First-principles data

additional C atom in a-Ru₈₀P₂₀, one cell, ground-state site, nearest neighbors Ru at 2.00, 2.01, 2.02, 2.08, 2.10 and 2.24 Å
functional: DFT (r2SCAN)
remark: a learned potential made the glass
ω_min of the three C vibrational modes in the frozen-host approximation: 482 cm^-1
second-highest of the three vibrational frequencies of C in the frozen host: 553 cm^-1
highest of the three C vibrational frequencies with host atoms fixed: 565 cm^-1

additional C atom in a-Ta₄N₅, one cell, ground-state site, nearest neighbors Ta at 2.09, 2.16, 2.16, 2.19, 2.19 and 2.23 Å
functional: DFT (r2SCAN)
remark: a most stable site has a host atom moved to another place, and a lower one may have been missed; a learned potential made the glass
ω_min of the three C vibrational modes in the frozen-host approximation: 668 cm^-1
second-highest of the three vibrational frequencies of C in the frozen host: 729 cm^-1
highest of the three C vibrational frequencies with host atoms fixed: 749 cm^-1

additional C atom in a-Ti₃₅Al₁₅N₅₀, in one cell, at the most stable site, with nearby atoms Al 1.91, Ti 2.04, Ti 2.07, Ti 2.14, Ti 2.32 Å away
functional: DFT (r2SCAN)
remark: a most stable site has a host atom moved to another place, and a lower one may have been missed; a learned potential made the glass
ω_min of the three C vibrational modes in the frozen-host approximation: 339 cm^-1
second-highest of the three vibrational frequencies of C in the frozen host: 665 cm^-1
highest of the three C vibrational frequencies with host atoms fixed: 718 cm^-1